Calculated properties

| Crystal | Space group | System | experiment | Functional | Result |
|---|---|---|---|---|---|
| Mg2Si2PSbAs2 | C2 | - | - | DD-RSH-CAM | computed E_g (direct) 1.611 eV |
| TlRbHgTe | F-43m | - | - | B3LYP | computed E_g (direct) 2.134 eV; median energy of optical transitions 3.547 eV |
| RbTl2NbSe4 | I-42m | at 3 GPa | - | HSE06 hybrid DFT | computed E_g (direct) 2.412 eV |
| Cd2ZnS3 | P63mc | - | - | HSE06 hybrid DFT | computed E_g (direct) 2.375 eV |
| SrCdF4 | I41/a | on the lattice of SrZnF4 | - | HSE06 hybrid DFT | computed E_g (direct) 6.549 eV |
| rock-salt BaO | - | -1.2% biaxial strain in the (001) plane | unstrained BaO (NaCl type, Fm-3m): smallest direct gap 3.98 eV (single crystal, 2 K, direct gap at X point) | DFT (PBEsol) | computed E_g (direct) 1.713 eV |
| BaCaBiTaO6 | Cm | - | - | evGW0@PBEsol | computed E_g (direct) 4.036 eV |
| GaS | R3m | +1.5% biaxial strain in the (0001) plane | unstrained GaS (P63/mmc): smallest direct gap 2.83 eV (single crystal, 298 K, peak position, possibly excitonic, reflection peak) | r2SCAN+D3(BJ) | computed E_g (direct) 1.857 eV |